Computed values

h-yttrium orthoferrite (space group P6_3cm) by r2SCAN+U → ΔE_f -2.8 eV/atom
Ba3ZnS4 (space group I-43m) by DFT-r2SCAN → magnetization M 0.0 μB per atom
Rb2CeF6 (space group Cmcm) by r2SCAN+U → ρ 4.52 g/cc, ΔE vs. competing phases -26 meV atom⁻¹
lithium bismuthide (space group R-3m) by DFT-HSE06 → calculated bandgap energy 1.0 eV; vs experiment: Li3Bi (Fm-3m): band gap 0.7 eV (thermal gap)
CsTaN2Br6 (space group I-4m2) by r2SCAN+rVV10 → incompressibility 11 GPa
iron(II) chromite (space group I4_1/amd) by DFT-r2SCAN → J_s 0.32 T, ferromagnetic stabilization energy relative to the lowest competing magnetic order -70 meV per magnetic atom; vs experiment: FeCr2O4 (spinel, Fd-3m): saturation moment per atom 0.12 μB (4 K)
FeGa2O4 (space group P2_1/m) by r2SCAN+U → site magnetic moment (max.) 3.33 μB, J_s 0.00 T, ferromagnetic stabilization energy relative to the lowest competing magnetic order -52 meV per magnetic atom
MnTeO2F4 (space group P-1) by r2SCAN+U → mean atomic volume 14 Å^3/atom